Computed values

Task: estimate the DFT (PBEsol) result for HfTiSi2 (space group Pmn21).
Answer: longest distance from Hf to its first shell of neighbours 2.890 Å

Q: What does DFT (PBEsol) give for CaF2-type PtAl2 (under biaxial strain of -2% in the (001) plane)?
A: The lowest optical phonon at the zone centre (negative if imaginary) is 247.0 cm⁻¹.

Task: estimate the DFT (r2SCAN) result for Pd3Nb2Te8 (space group No. 55).
Answer: formation energy -0.49 eV/atom

Q: What does DFT (r2SCAN) give for B20 CoGe (space group P213) (remark: doubtful: it includes the strain energy of another functional's geometry)?
A: The formation energy is -0.03 eV/atom.